Computed values

compound & functional & work of separation W$_{sep}$ [J/m^2] & minimum distance across the interface [Å] & potential step due to the interface dipole [eV] \\
\hline
CuGaSe$_{2}$(101) deposited on MgGeP$_{2}$(101), coincidence cell 2 & r2SCAN+rVV10 & 0.76 & 2.19 & 0.09 \\